Calculated properties

Calculations on hexagonal CrNi5 in P-62m with GGA-PBEsol yield a lowest zone-center optical phonon frequency (negative if imaginary) of 158.2 cm^-1.
With SevenNet-l3i5+D3(BJ) (machine-learned potential), we obtain for rhombohedral BaCaF2 in R-3m a lowest zone-center optical phonon frequency (negative if imaginary) of 89.38 cm^-1.
With PET-OMat-S (machine-learned potential), we obtain for orthorhombic Mg3LaY2Ir3 in Amm2 a lowest zone-center optical phonon frequency (negative if imaginary) of 71.19 cm^-1.
With GGA-PBEsol, we obtain for rhombohedral RhPd3As8 in R-3 a lowest zone-center optical phonon frequency (negative if imaginary) of 92.92 cm^-1.
Calculations on ZnGa4As4S in R3m with GGA-PBEsol yield a lowest zone-center optical phonon frequency (negative if imaginary) of 42.29 cm^-1.
Calculations on trigonal Ru3Co2Ni in P3m1 with GGA-PBEsol yield a lowest zone-center optical phonon frequency (negative if imaginary) of 85.77 cm^-1.
Calculations on monoclinic GeSbSe in C2/m with MACE-MPA-0+D3(BJ) (machine-learned potential) yield a lowest zone-center optical phonon frequency (negative if imaginary) of 37.04 cm^-1.
With SevenNet-0 (machine-learned potential), we obtain for rhombohedral Mg4YCu2 in R-3m (remark: doubtful: it relaxed to a cell whose proportions differ from the given one's by over 8%) a lowest zone-center optical phonon frequency (negative if imaginary) of 89.86 cm^-1.
Calculations on YRhAu2 in I4/mmm with LDA yield a lowest zone-center optical phonon frequency (negative if imaginary) of 90.77 cm^-1.
Calculations on PtSn2Nb2S10 in Cm with rVV10 yield a lowest zone-center optical phonon frequency (negative if imaginary) of -94.50 cm^-1.
With PET-MAD-S 1.6 (machine-learned potential), we obtain for orthorhombic ZrAsS in Immm a lowest zone-center optical phonon frequency (negative if imaginary) of 104.1 cm^-1.
Calculations on CuAlTe2 in Pm with rVV10 yield a lowest zone-center optical phonon frequency (negative if imaginary) of 28.87 cm^-1.